{"formula": "Ca2ScO3", "sg": "Immm", "xc": "r2SCAN meta-GGA", "electronic DOS in a window of about ±0.2 eV centered on the Fermi energy [states/eV per atom]": 0.272}
{"formula": "NbCuSe2", "sg": "P6_3mc", "xc": "r2SCAN meta-GGA", "electronic DOS in a window of about ±0.2 eV centered on the Fermi energy [states/eV per atom]": 0.052}
{"formula": "ZrNb2WN4", "sg": "P3m1", "xc": "GGA-PBEsol", "electronic DOS in a window of about ±0.2 eV centered on the Fermi energy [states/eV per atom]": 0.402, "G_VRH [GPa]": 172.9, "Young's modulus (Voigt–Reuss–Hill average) [GPa]": 441.1, "elastic modulus C11 [GPa]": 571.7, "elastic modulus C12 [GPa]": 223.1, "elastic modulus C13 [GPa]": 200.0}
{"formula": "Co2Ag2Cu3", "sg": "C2/m", "xc": "optPBE-vdW", "electronic DOS in a window of about ±0.2 eV centered on the Fermi energy [states/eV per atom]": 0.822, "DOS spin polarization near EF [%]": -63.48, "largest local spin magnetic moment μ_spin [Bohr magnetons]": 1.578}
{"formula": "ScHfZn2(110) slab", "sg": "P4/mmm", "case": "9.2 Å film", "xc": "r2SCAN meta-GGA", "electronic DOS in a window of about ±0.2 eV centered on the Fermi energy [states/eV per atom]": 0.861}
{"formula": "BaPdAs", "case": "(11-20) film, about 9 Å thick, with Co for the outermost Pd", "xc": "GGA-PBEsol", "electronic DOS in a window of about ±0.2 eV centered on the Fermi energy [states/eV per atom]": 0.877, "DOS spin polarization near EF [%]": -44.06, "largest local spin magnetic moment μ_spin [Bohr magnetons]": 1.589}
{"formula": "SrPtZn", "sg": "P-62m", "case": "(10-10) surface, 6.3 Å film", "xc": "TASK", "electronic DOS in a window of about ±0.2 eV centered on the Fermi energy [states/eV per atom]": 0.282}
{"formula": "PtAg2", "case": "(10-11)-oriented film, about 11 Å thick ({511} on the underlying cubic axes)", "xc": "TASK", "electronic DOS in a window of about ±0.2 eV centered on the Fermi energy [states/eV per atom]": 0.338}
{"formula": "Mg3Sc4Cu(110) slab", "sg": "P4/mmm", "case": "11.5 Å film", "xc": "r2SCAN meta-GGA", "electronic DOS in a window of about ±0.2 eV centered on the Fermi energy [states/eV per atom]": 1.163}
{"formula": "NiTeS", "sg": "P3m1", "case": "two-dimensional (2D) nanosheet, 2 layers", "xc": "MGGAC", "electronic DOS in a window of about ±0.2 eV centered on the Fermi energy [states/eV per atom]": 0.368}
{"formula": "In4GaTe3Se2(010) slab", "sg": "R3m", "case": "4.2 Å film", "xc": "r2SCAN meta-GGA", "remark": "doubtful", "electronic DOS in a window of about ±0.2 eV centered on the Fermi energy [states/eV per atom]": 0.038}
{"formula": "Mg2Tl(10-10) slab", "sg": "P-62m", "case": "14.1 Å film", "xc": "HSEsol", "remark": "doubtful", "electronic DOS in a window of about ±0.2 eV centered on the Fermi energy [states/eV per atom]": 0.264}